[scalar-relativistic r²SCAN] pair of neutral Hf and Tl atoms in vacuum, lowest electronic state found, spin-unrestricted: S² expectation value at an internuclear distance of 0.45 Å = 0.76, S² expectation value at an internuclear distance of 0.5 Å = 3.76, S² expectation value at an internuclear distance of 0.6 Å = 3.76, S² expectation value at an internuclear distance of 0.7 Å = 3.78, S² expectation value at an internuclear distance of 0.8 Å = 3.77, S² expectation value at an internuclear distance of 0.9 Å = 3.77
[r²SCAN] wurtzite aluminium nitride, O_N–H_i complex, net spin 0 μB at charge +2 and 1 μB at charge +1, in a metastable form at charge +2 (remark: one charge is never the lowest (negative U); the pair isn't bound at some charges): mass-weighted lattice relaxation ΔQ between the +2 and +1 charge states = 1.99 amu^½ Å, ΔR_max between charge states +2 and +1 = 1.06 Å
[r²SCAN+rVV10] Ir(111) with 0.25 ML of O in fcc hollows, (2×2), band of the rock of CH2 bonded to two C (mixed with the twist of CH2 bonded to C and Ir; bend of CH bonded to two C and Ru; the higher in wavenumber of 2 such; one mode per cell) at the reacting site after the step Ru(EtCp)2 → C14H17Ru* + H* (Ru(EtCp)2 dissociates at a C-H bond of an ethyl's CH3), 1.0 nm² cell (remark: not checked against measurements; the product may have lower forms): infrared band strength per cell for out-of-plane polarisation = 0.6 km/mol
[r²SCAN-D4/SMD//B3LYP-D4] wet-etch step in which aqueous OH⁻ cleaves the Si-Si bond of the Si(OSiH3)(SiH3)2-SiH3 cluster representing the silicon underlying the native oxide, 3 further explicit waters, etchant at 1 mol/L, associative path (remark: this method missed its lab check): free energy of activation ΔG_act (25 °C, max. rise from reactants or any prior minimum) = 29.4 kJ mol⁻¹, base-10 logarithm of the per-bond Eyring rate in s⁻¹ at 25 °C and an etchant concentration of 1 mol L⁻¹ = 7.6